{"compound": "As₃B₇P₂Sb₂", "space_group": "R3m", "system": "C substituting for B (C_{B}) (next to 1 As and 3 P), 1 in every 28 substituted", "method": "GGA-PBEsol", "calculated E_gap (HOMO-LUMO) [eV]": 0.000}
{"compound": "Al₂As₂Ga₅Sb₅", "space_group": "P1", "system": "Ge substituting for Sb (Ge_{Sb}) (site 1 of 5), 1 in every 10 substituted", "method": "GGA-PBEsol", "calculated E_gap (HOMO-LUMO) [eV]": 0.000}
{"compound": "I₆In₂KY", "space_group": "R3", "system": "neutral antisite Y on the In sublattice (Y_{In}) (site 1 of 2), supercell of 30 atoms", "method": "DSH", "calculated E_gap (HOMO-LUMO) [eV]": 1.938, "net spin magnetization integrated over the cell [Bohr magnetons]": 2, "maximum spin magnetic moment on a single atom [Bohr magnetons]": 0.479}
{"compound": "Ag₂CuPTe₄", "space_group": "I-4", "system": "Pd substituting for Ag (Pd_{Ag}) (site 2 of 2), 1 in every 8 substituted", "method": "MS0", "calculated E_gap (HOMO-LUMO) [eV]": 0.000}
{"compound": "F₆Fr₂RbSc", "space_group": "Fm-3m", "system": "Ti substituting for Sc (Ti_{Sc}), 1 in every 4 substituted", "method": "DD-r²SCANH", "calculated E_gap (HOMO-LUMO) [eV]": 6.454, "net spin magnetization integrated over the cell [Bohr magnetons]": 1, "maximum spin magnetic moment on a single atom [Bohr magnetons]": 0.914}
{"compound": "CuSiO3", "space_group": "Pmma", "system": "B substituting for Cu, 1 in 8", "method": "HSE06+D3(BJ)", "remark": "not the ground state", "calculated E_gap (HOMO-LUMO) [eV]": 1.449, "net spin magnetization integrated over the cell [Bohr magnetons]": 6, "maximum spin magnetic moment on a single atom [Bohr magnetons]": 0.776}
{"compound": "AsCaSe₃", "space_group": "P1", "system": "I substituting for Se (I_{Se}) (site 4 of 6), 1 in every 18 substituted", "method": "MS-PBEl", "calculated E_gap (HOMO-LUMO) [eV]": 0.000}
{"compound": "ordered Sn₀.₁₈₇₅Ge₀.₈₁₂₅", "space_group": "Cm", "system": "Tl substituting for Sn (Tl_{Sn}) (site 3 of 3), 1 in every 6 substituted", "method": "HSE", "calculated E_gap (HOMO-LUMO) [eV]": 0.000}